DFT results

According to HSE06, In₂Al₃PAs₄ in I4̄m2, #119 has a theoretical max. energy gap near E_F of 1.760 eV and a theoretical E_gap (HOMO-LUMO) of 1.760 eV.